First-principles data

compound	system	method	remark	net Mo loading per cycle at T = 400 °C [atoms/nm²]
two-step (AB) thermal ALD of Mo on single-crystal Mo(110), A = MoOCl3, B = SiH(CH3)3	doses: 10 Pa for 2 s then 100 Pa for 10 s, with 5 s purges	a mean-field microkinetic model on RPBE//rev-vdW-DF2 (worse than guessing on published processes)	this model missed its lab check; saturation is unsure, as dense layers rebuild the surface; no growth of Mo, with solid C favoured; that may be false, as this functional puts deposition too far uphill	0.00